When Sc at the Σ = 9 (221)[1-10] symmetric tilt grain boundary in fcc Cu (GB solute coverage = 1.3 atoms nm⁻²) is calculated with PBEsol (remark: the same calculation in r2SCAN missed its lab check), the segregation energy from its most stable site in bulk Cu (negative if bound) (most stable site) is -0.62 eV.